First-principles data

Calculations on ordered W0.1875Mo0.8125 (Amm2, #38) with r2SCAN meta-GGA yield a number of 5d electrons per tungsten atom in filled states of 4.8, an occupied W 5d band centre relative to EF of -3.06 eV, a number of 4d electrons per molybdenum atom in filled states of 5.2 and an occupied Mo 4d band centre relative to EF of -2.99 eV.
Calculations on FeMnPaP2 (I-4m2, #119) with r2SCAN meta-GGA yield an average volume per atom of 14.0 Å³/atom.